{"formula": "2H-MoTe₂ (P63/mmc) substitutionally doped with vanadium to 4.1×10²⁰ cm⁻³ (3.12% of the molybdenum sites)", "case": "bulk layered crystal, periodic array of neutral dopants, at the undoped r2SCAN+rVV10 lattice, no spin-orbit coupling", "xc": "r2SCAN on r2SCAN+rVV10 geometries", "remark": "not checked against measurements", "number of free holes per dopant atom": 1}
{"formula": "GaAlAs₂ (space group P-4m2) in which Cd replaces 6.25% of the Al atoms (6.8×10²⁰ cm⁻³)", "case": "ordered alloy, periodic array of neutral dopants, at the undoped r2SCAN lattice, no spin-orbit coupling", "xc": "TASK on r2SCAN geometries", "remark": "not checked against measurements", "number of free holes per dopant atom": 1}
{"formula": "cubic BN (F-43m) doped with C on 3.12% of the N sites (2.7×10²¹ cm⁻³)", "case": "periodic array of neutral dopants, at the undoped r2SCAN lattice, site symmetry -43m, no spin-orbit coupling", "xc": "TASK on r2SCAN geometries", "remark": "not checked against measurements; another form is close in energy, and other methods may prefer it", "number of free holes per dopant atom": 1}
{"formula": "InSb (F-43m) with Si on 3.12% of the Sb sites (4.5×10²⁰ cm⁻³)", "case": "periodic array of neutral dopants, at the undoped r2SCAN+rVV10 lattice, no spin-orbit coupling", "xc": "TASK on r2SCAN geometries", "remark": "not checked against measurements", "number of free holes per dopant atom": 1}